Simulation summary

- aqueous [Ir(C2H3N3)(H2O)5]³⁺, octahedral, singlet, ligand bound by 1 ring N, protonated at ring N; ligand, in any protonation state: 1,2,4-triazole: ωB97M-V/SMD//B3LYP-D4 with no outer waters intrinsic atomic orbital charge on Ir 1.36 e, intrinsic atomic orbital charge on the 1,2,4-triazole ligand 0.40 e, mean intrinsic atomic orbital charge per water ligand 0.25 e, intrinsic atomic orbital charge on the most positive H 0.457 e